DFT results

HSE predicts that Sr₂Ga₂O₅ [No. 61] has a static dielectric constant of 11.1.

HSE gives tetragonal LaVO4 [I41/amd] a static dielectric constant of 12.1.